Calculated properties

Task: estimate the HSE06 result for ordered Ca2Ta0.5Nb0.5N3 in C2.
Answer: speed of sound (shear waves, polycrystal) 3.485 km s⁻¹ and Debye temperature from elastic constants 467.2 K

Task: estimate the r2SCAN+SOC result for ordered VTa0.5Nb0.5C2 in P2/m.
Answer: electronic DOS in a window of about ±0.2 eV centered on the Fermi energy 0.404 states/eV per atom

Task: estimate the PBEsol result for Ta5Al in Cmmm.
Answer: compression modulus 192 GPa

Task: estimate the rev-vdW-DF2 result for ordered GaP0.8Sb0.2 in R3m (remark: doubtful: it includes the strain energy of another functional's geometry).
Answer: formation energy from the elements -0.30 eV per atom

Q: What does PBEsol+DMFT give for HfV3C2N2 in P3m1?
A: The max. long-lived d moment (PM state) is 0.383 μ_B, the highest instantaneous on-site magnetic moment of the d electrons is 1.773 μ_B and the mass enhancement factor is 1.397.

Q: What does HISS+SOC give for ordered AgInTe0.5Se1.5 in C2?
A: The calculated bandgap is 1.26 eV.

Q: What does PBEsol give for AlB2-type YB2 in P6/mmm?
A: The electronic DOS in a window of about ±0.4 eV centered on the Fermi energy is 0.351 states/eV per atom, the Voigt–Reuss–Hill shear modulus is 159.9 GPa, the modulus of elasticity (Hill average) is 366.6 GPa, the c11 is 380.9 GPa, the c12 is 46.80 GPa and the c13 is 88.62 GPa.

Q: What does PBEsol give for Cd3Hg2Zn2Se7 in R3m?
A: The Voigt–Reuss–Hill shear modulus is 16.94 GPa, the modulus of elasticity (Hill average) is 46.01 GPa, the c11 is 79.05 GPa, the c12 is 41.03 GPa, the c13 is 38.66 GPa and the c33 is 92.96 GPa.

Task: estimate the EAM (force field) result for Ti4Fe in I4/m.
Answer: c44 81.14 GPa, Poisson's ratio (Hill) 0.393, longitudinal sound velocity vl (polycrystalline) 5.508 km s⁻¹, speed of sound (shear waves, polycrystal) 2.313 km s⁻¹ and Debye temperature from elastic constants 308.0 K

Task: estimate the HSE06 result for Sc3As2S in Immm (under 20 GPa pressure).
Answer: lowest optical phonon frequency at Γ (imaginary shown as negative) 115.8 cm-1

Task: estimate the LDA result for PdSe2I6 in P-1 (under 4 GPa pressure).
Answer: V/N 28.6 Å^3/atom

Task: estimate the SCAN+rVV10 result for Ti3SnO8 in C222.
Answer: alloy formation enthalpy from the I41/amd parent compounds TiO2 and SnO2 21.39 meV atom⁻¹

Q: What does rSCAN give for Rb3ClBr2 in P-3m1?
A: The direction-averaged hole mass mh (harmonic mean) is 1.931 m₀.

Task: estimate the HSE06+D3(BJ) result for MgPt3Se8 in R-3m.
Answer: calculated bandgap 0.00 eV

Task: estimate the HSE06 result for In6BiSbTe4 in C2/m.
Answer: V/N 29.6 Å^3/atom

Q: What does HSE06 give for HfTiSn in I4mm?
A: The electronic DOS in a window of about ±0.2 eV centered on the Fermi energy is 0.520 states/eV per atom and the average vF is 2.681 10⁵ m/s.

Task: estimate the mBJ result for B4P2AsSb in Amm2 (under 5 GPa pressure).
Answer: calculated lowest direct band-gap energy E_dir 1.217 eV

Q: What does MACE-MPA-0 (machine-learned potential) give for TiNbAl in Imm2 (remark: without LO-TO splitting)?
A: The highest optical phonon frequency at Γ is 305 cm-1.

Task: estimate the PBEsol result for Pb2AlNbO6 in Pmm2.
Answer: lowest optical phonon frequency at Γ (imaginary shown as negative) 24.37 cm-1, average ε∞ 6.956 and long-wavelength index of refraction (isotropic average) 2.638

Task: estimate the r²SCAN result for Rb2SeBr4 in I4/mmm (+2% biaxial strain in the (110) plane, other dimensions held).
Answer: calculated lowest direct band-gap energy E_dir 2.161 eV

Q: What does PET-MAD-S 1.6 (machine-learned potential) give for Mg3Zn3S2Se2Te2 in P1?
A: The V/N is 25.3 Å^3/atom.

Q: What does PET-MAD-S 1.6 (machine-learned potential) give for Nb2AlC in R-3m (-1.5% equibiaxial strain in (0001))?
A: The V/N is 14.4 Å^3/atom.

Task: estimate the rev-vdW-DF2 result for Sr4Pt in P2/m (remark: without LO-TO splitting).
Answer: highest optical phonon frequency at Γ 136 cm-1

Task: estimate the HSE06 result for Zr2CoNi in P21/m.
Answer: calculated bandgap 0.00 eV

Q: What does PBEsol give for Fe2Rh4SnPb in Cmmm?
A: The compression modulus is 195 GPa.

Task: estimate the rVV10 result for AlBiSe in P21/m (uniaxial strain ∥ [010]: -2.4%).
Answer: electronic DOS in a window of about ±0.2 eV centered on the Fermi energy 0.120 states/eV per atom, energy difference ΔE with respect to the unstrained lattice 3.213 meV atom⁻¹ and uniaxial stress (+ tensile, − compressive) -1.036 GPa

Q: What does MACE-MPA-0 (machine-learned potential) give for Pb2Sn2HgS5 in Cm (+0.75% equibiaxial strain in (010)) (remark: without LO-TO splitting)?
A: The highest optical phonon frequency at Γ is 337 cm-1.

Task: estimate the r²SCAN result for In2Ge2S7 in Fd-3m.
Answer: lowest optical phonon frequency at Γ (imaginary shown as negative) -67.41 cm-1

Q: What does LDA give for SnPtS3Se in Cm (uniaxial strain ∥ [001]: +1%)?
A: The calculated bandgap is 0.36 eV.

Q: What does HSE06 give for Ni2In in Fd-3m?
A: The formation energy from the elements is 0.03 eV per atom.

Task: estimate the GFN1-xTB (tight binding) result for zinc-blende BeSe in F-43m.
Answer: V/N 17.0 Å^3/atom

Task: estimate the HSE06 result for La7In in Fm-3m.
Answer: electronic DOS in a window of about ±0.2 eV centered on the Fermi energy 1.057 states/eV per atom